First-principles data

At the RPBE level, S solute atom at the [1-10]-axis Σ3 symmetric tilt CSL boundary on the (111) plane of bcc W (one solute atom per 0.70 nm²) (remark: the same calculation in r2SCAN missed its lab check) shows a lowest segregation energy, referenced to a substitutional site in bulk W (negative values favour segregation) of -2.67 eV.